r²SCAN run on Pd2SbTe2 (space group C2/m) finished: small-sphere absorption in water over the 400–700 nm range = 15 μm²/μm³, small-sphere absorption in water over the 700–1350 nm range = 3.7 μm²/μm³